Calculated properties

LuNiGa4 (Cmcm) (r2SCAN structure, axes a < c < b) was studied in LAK + Boltzmann transport with a constant mean free path (remark: the same calculation in r2SCAN missed its lab check; so anisotropic that a polycrystal's value can lie far from the mean), where its ordinary weak-field Hall coefficient at 295 K (negative if electron-like) (field along a) equals 1.08 ×10⁻¹⁰ m³/C, its ordinary weak-field Hall coefficient at 295 K (negative if electron-like) (field along b) equals 2.33 ×10⁻¹⁰ m³/C, its ordinary weak-field Hall coefficient at 295 K (negative if electron-like) (field along c) equals 1.45 ×10⁻¹⁰ m³/C and its ordinary weak-field Hall coefficient at 295 K (negative if electron-like) (averaged over directions) equals 1.62 ×10⁻¹⁰ m³/C.

Within PBEsol + Boltzmann transport with a constant relaxation time, Pd₁₃Ga₅ (C2/m) (r2SCAN structure, axes b < c < a) (remark: the same calculation in r2SCAN missed its lab check on Hall coefficients for a constant mean free path) is found to have an ordinary weak-field Hall coefficient at 295 K (negative if electron-like) (averaged over directions) of -2.35 ×10⁻¹⁰ m³/C.

TlCu2Te2 (I4/mmm) (r2SCAN structure) was studied in PBEsol + Boltzmann transport with a constant relaxation time (remark: the same calculation in r2SCAN missed its lab check on Hall coefficients for a constant mean free path; the mean Hall coefficient's sign depends on the scattering that is assumed; so anisotropic that a polycrystal's value can lie far from the mean), where its ordinary weak-field Hall coefficient at 295 K (negative if electron-like) (field along a) equals -2.07 ×10⁻¹⁰ m³/C, its ordinary weak-field Hall coefficient at 295 K (negative if electron-like) (field along c) equals 2.45 ×10⁻¹⁰ m³/C and its ordinary weak-field Hall coefficient at 295 K (negative if electron-like) (averaged over directions) equals -0.560 ×10⁻¹⁰ m³/C.

NbPdSi (Pnma) (r2SCAN structure, axes b < a < c) was studied in r2SCAN + Boltzmann transport with a constant relaxation time (remark: this method missed its lab check on Hall coefficients for a constant mean free path), where its ordinary weak-field Hall coefficient at 295 K (negative if electron-like) (field along a) equals -4.10 ×10⁻¹⁰ m³/C, its ordinary weak-field Hall coefficient at 295 K (negative if electron-like) (field along b) equals -6.34 ×10⁻¹⁰ m³/C, its ordinary weak-field Hall coefficient at 295 K (negative if electron-like) (field along c) equals -3.16 ×10⁻¹⁰ m³/C and its ordinary weak-field Hall coefficient at 295 K (negative if electron-like) (averaged over directions) equals -4.54 ×10⁻¹⁰ m³/C.

Zr₂Zn (I4/mmm) (r2SCAN structure) was studied in PBEsol + Boltzmann transport with a constant mean free path (remark: the same calculation in r2SCAN missed its lab check; the lattice has imaginary phonons at 295 K in one or more functionals), where its ordinary weak-field Hall coefficient at 295 K (negative if electron-like) (field along a) equals -0.762 ×10⁻¹⁰ m³/C, its ordinary weak-field Hall coefficient at 295 K (negative if electron-like) (field along c) equals -0.755 ×10⁻¹⁰ m³/C and its ordinary weak-field Hall coefficient at 295 K (negative if electron-like) (averaged over directions) equals -0.759 ×10⁻¹⁰ m³/C.

Within PBEsol + Boltzmann transport with electron-phonon scattering, LiIr₃ (Imm2) (axes a < c < b) (remark: the same calculation in r2SCAN missed its lab check on Hall coefficients for a constant mean free path) is found to have an ordinary weak-field Hall coefficient at 295 K (negative if electron-like) (field along a) of 2.64 ×10⁻¹⁰ m³/C, an ordinary weak-field Hall coefficient at 295 K (negative if electron-like) (field along b) of 1.19 ×10⁻¹⁰ m³/C, an ordinary weak-field Hall coefficient at 295 K (negative if electron-like) (field along c) of 2.77 ×10⁻¹⁰ m³/C, an ordinary weak-field Hall coefficient at 295 K (negative if electron-like) (averaged over directions) of 2.20 ×10⁻¹⁰ m³/C and a phonon-limited Hall mobility at 295 K (from the means over directions) of 15 cm²/(V s).

LiLuSn (P6₃mc) (r2SCAN structure) was studied in PBEsol + Boltzmann transport with a constant relaxation time (remark: the same calculation in r2SCAN missed its lab check on Hall coefficients for a constant mean free path; a component's sign depends on the scattering that is assumed), where its ordinary weak-field Hall coefficient at 295 K (negative if electron-like) (field along a) equals -1.98 ×10⁻¹⁰ m³/C, its ordinary weak-field Hall coefficient at 295 K (negative if electron-like) (field along c) equals 8.99 ×10⁻¹⁰ m³/C and its ordinary weak-field Hall coefficient at 295 K (negative if electron-like) (averaged over directions) equals 1.68 ×10⁻¹⁰ m³/C.

Within r2SCAN + SOC + Boltzmann transport with a constant mean free path, Rh₇B₃ (P6₃mc) (r2SCAN structure) (remark: the same calculation in r2SCAN missed its lab check) is found to have an ordinary weak-field Hall coefficient at 295 K (negative if electron-like) (field along a) of 0.189 ×10⁻¹⁰ m³/C, an ordinary weak-field Hall coefficient at 295 K (negative if electron-like) (field along c) of 2.71 ×10⁻¹⁰ m³/C and an ordinary weak-field Hall coefficient at 295 K (negative if electron-like) (averaged over directions) of 1.03 ×10⁻¹⁰ m³/C.

LuNiGa (Pnma) (r2SCAN structure, axes b < a < c) was studied in LAK + Boltzmann transport with a constant relaxation time (remark: the same calculation in r2SCAN missed its lab check on Hall coefficients for a constant mean free path; so anisotropic that a polycrystal's value can lie far from the mean), where its ordinary weak-field Hall coefficient at 295 K (negative if electron-like) (field along a) equals 0.342 ×10⁻¹⁰ m³/C, its ordinary weak-field Hall coefficient at 295 K (negative if electron-like) (field along b) equals -4.76 ×10⁻¹⁰ m³/C, its ordinary weak-field Hall coefficient at 295 K (negative if electron-like) (field along c) equals -0.234 ×10⁻¹⁰ m³/C and its ordinary weak-field Hall coefficient at 295 K (negative if electron-like) (averaged over directions) equals -1.55 ×10⁻¹⁰ m³/C.

Within HSE06 + Boltzmann transport with a constant mean free path, L10 PdHg (r2SCAN structure) (remark: the same calculation in r2SCAN missed its lab check) is found to have an ordinary weak-field Hall coefficient at 295 K (negative if electron-like) (field along a) of -0.615 ×10⁻¹⁰ m³/C, an ordinary weak-field Hall coefficient at 295 K (negative if electron-like) (field along c) of 0.831 ×10⁻¹⁰ m³/C and an ordinary weak-field Hall coefficient at 295 K (negative if electron-like) (averaged over directions) of -0.133 ×10⁻¹⁰ m³/C.

Hf2S (P63/mmc) (r2SCAN structure) was studied in HSE06 + Boltzmann transport with a constant mean free path (remark: the same calculation in r2SCAN missed its lab check), where its ordinary weak-field Hall coefficient at 295 K (negative if electron-like) (field along a) equals -15.7 ×10⁻¹⁰ m³/C, its ordinary weak-field Hall coefficient at 295 K (negative if electron-like) (field along c) equals 2.17 ×10⁻¹⁰ m³/C and its ordinary weak-field Hall coefficient at 295 K (negative if electron-like) (averaged over directions) equals -9.71 ×10⁻¹⁰ m³/C.

Within r2SCAN + Boltzmann transport with a constant relaxation time, Sc₃Rh₅B₂ (P4/mbm) (r2SCAN structure) (remark: this method missed its lab check on Hall coefficients for a constant mean free path; so anisotropic that a polycrystal's value can lie far from the mean) is found to have an ordinary weak-field Hall coefficient at 295 K (negative if electron-like) (field along a) of 4.53 ×10⁻¹⁰ m³/C, an ordinary weak-field Hall coefficient at 295 K (negative if electron-like) (field along c) of 17.3 ×10⁻¹⁰ m³/C and an ordinary weak-field Hall coefficient at 295 K (negative if electron-like) (averaged over directions) of 8.78 ×10⁻¹⁰ m³/C.

Within PBEsol + Boltzmann transport with a constant mean free path, Nb3Te4 (P63/m) (r2SCAN structure) (remark: the same calculation in r2SCAN missed its lab check; without dispersion, so weakly bound layers or chains may lie too far apart; a component's sign depends on the scattering that is assumed; so anisotropic that a polycrystal's value can lie far from the mean) is found to have an ordinary weak-field Hall coefficient at 295 K (negative if electron-like) (field along a) of -0.821 ×10⁻¹⁰ m³/C, an ordinary weak-field Hall coefficient at 295 K (negative if electron-like) (field along c) of 112 ×10⁻¹⁰ m³/C and an ordinary weak-field Hall coefficient at 295 K (negative if electron-like) (averaged over directions) of 36.7 ×10⁻¹⁰ m³/C.

Mo₂N (I4₁/amd) (r2SCAN structure) was studied in HSE06 + Boltzmann transport with a constant mean free path (remark: the same calculation in r2SCAN missed its lab check; the lattice has imaginary phonons at 295 K in one or more functionals), where its ordinary weak-field Hall coefficient at 295 K (negative if electron-like) (field along a) equals -1.25 ×10⁻¹⁰ m³/C, its ordinary weak-field Hall coefficient at 295 K (negative if electron-like) (field along c) equals -1.61 ×10⁻¹⁰ m³/C and its ordinary weak-field Hall coefficient at 295 K (negative if electron-like) (averaged over directions) equals -1.37 ×10⁻¹⁰ m³/C.

Within LAK + Boltzmann transport with a constant mean free path, LiIrSn₄ (I4/mcm) (r2SCAN structure) (remark: the same calculation in r2SCAN missed its lab check; the mean Hall coefficient's sign depends on the scattering that is assumed; so anisotropic that a polycrystal's value can lie far from the mean) is found to have an ordinary weak-field Hall coefficient at 295 K (negative if electron-like) (field along a) of -9.15 ×10⁻¹⁰ m³/C, an ordinary weak-field Hall coefficient at 295 K (negative if electron-like) (field along c) of -30.7 ×10⁻¹⁰ m³/C and an ordinary weak-field Hall coefficient at 295 K (negative if electron-like) (averaged over directions) of -16.3 ×10⁻¹⁰ m³/C.

Within r2SCAN + SOC + Boltzmann transport with a constant relaxation time, LaAu (Cmcm) (r2SCAN structure, axes a < c < b) (remark: the same calculation in r2SCAN missed its lab check on Hall coefficients for a constant mean free path; the mean Hall coefficient's sign depends on the scattering that is assumed) is found to have an ordinary weak-field Hall coefficient at 295 K (negative if electron-like) (field along a) of -1.56 ×10⁻¹⁰ m³/C, an ordinary weak-field Hall coefficient at 295 K (negative if electron-like) (field along b) of -1.47 ×10⁻¹⁰ m³/C, an ordinary weak-field Hall coefficient at 295 K (negative if electron-like) (field along c) of -2.00 ×10⁻¹⁰ m³/C and an ordinary weak-field Hall coefficient at 295 K (negative if electron-like) (averaged over directions) of -1.68 ×10⁻¹⁰ m³/C.

Tl (Fm-3m) (r2SCAN structure) was studied in PBEsol + Boltzmann transport with a constant relaxation time (remark: the same calculation in r2SCAN missed its lab check on Hall coefficients for a constant mean free path; the lattice has imaginary phonons at 295 K in one or more functionals), where its ordinary weak-field Hall coefficient at 295 K (negative if electron-like) equals 0.098 ×10⁻¹⁰ m³/C.

Within r2SCAN + Boltzmann transport with a constant relaxation time, YPdSi (Pmmn) (r2SCAN structure, axes a < c < b) (remark: this method missed its lab check on Hall coefficients for a constant mean free path; a component's sign depends on the scattering that is assumed; so anisotropic that a polycrystal's value can lie far from the mean) is found to have an ordinary weak-field Hall coefficient at 295 K (negative if electron-like) (field along a) of 4.26 ×10⁻¹⁰ m³/C, an ordinary weak-field Hall coefficient at 295 K (negative if electron-like) (field along b) of 14.0 ×10⁻¹⁰ m³/C, an ordinary weak-field Hall coefficient at 295 K (negative if electron-like) (field along c) of 3.48 ×10⁻¹⁰ m³/C and an ordinary weak-field Hall coefficient at 295 K (negative if electron-like) (averaged over directions) of 7.26 ×10⁻¹⁰ m³/C.

Within LAK + Boltzmann transport with a constant mean free path, B2 ScAl (r2SCAN structure) (remark: the same calculation in r2SCAN missed its lab check) is found to have an ordinary weak-field Hall coefficient at 295 K (negative if electron-like) of -0.594 ×10⁻¹⁰ m³/C.

La₅B₂N₆ (C2/m) (r2SCAN structure, axes b < c < a) was studied in LAK + Boltzmann transport with a constant mean free path (remark: the same calculation in r2SCAN missed its lab check; so anisotropic that a polycrystal's value can lie far from the mean), where its ordinary weak-field Hall coefficient at 295 K (negative if electron-like) (averaged over directions) equals -25.2 ×10⁻¹⁰ m³/C.

Within PBEsol + Boltzmann transport with a constant mean free path, LuCoC₂ (Amm2) (r2SCAN structure, axes a < b < c) (remark: the same calculation in r2SCAN missed its lab check; a component's sign depends on the scattering that is assumed; so anisotropic that a polycrystal's value can lie far from the mean) is found to have an ordinary weak-field Hall coefficient at 295 K (negative if electron-like) (field along a) of 6.91 ×10⁻¹⁰ m³/C, an ordinary weak-field Hall coefficient at 295 K (negative if electron-like) (field along b) of 1.55 ×10⁻¹⁰ m³/C, an ordinary weak-field Hall coefficient at 295 K (negative if electron-like) (field along c) of -5.23 ×10⁻¹⁰ m³/C and an ordinary weak-field Hall coefficient at 295 K (negative if electron-like) (averaged over directions) of 1.07 ×10⁻¹⁰ m³/C.

TiP-type ZrAs (P6₃/mmc) (r2SCAN structure) was studied in r2SCAN + SOC + Boltzmann transport with a constant mean free path (remark: the same calculation in r2SCAN missed its lab check), where its ordinary weak-field Hall coefficient at 295 K (negative if electron-like) (field along a) equals -13.3 ×10⁻¹⁰ m³/C, its ordinary weak-field Hall coefficient at 295 K (negative if electron-like) (field along c) equals -6.41 ×10⁻¹⁰ m³/C and its ordinary weak-field Hall coefficient at 295 K (negative if electron-like) (averaged over directions) equals -11.0 ×10⁻¹⁰ m³/C.

Within r2SCAN + Boltzmann transport with electron-phonon scattering, WNiP₂ (P6₃/mmc) (remark: this method missed its lab check on Hall coefficients for a constant mean free path) is found to have an ordinary weak-field Hall coefficient at 295 K (negative if electron-like) (field along a) of 3.68 ×10⁻¹⁰ m³/C, an ordinary weak-field Hall coefficient at 295 K (negative if electron-like) (field along c) of -9.98 ×10⁻¹⁰ m³/C and an ordinary weak-field Hall coefficient at 295 K (negative if electron-like) (averaged over directions) of -0.873 ×10⁻¹⁰ m³/C.

Within PBEsol + Boltzmann transport with a constant relaxation time, CaPtSi (P213) (r2SCAN structure) (remark: the same calculation in r2SCAN missed its lab check on Hall coefficients for a constant mean free path) is found to have an ordinary weak-field Hall coefficient at 295 K (negative if electron-like) of 11.6 ×10⁻¹⁰ m³/C.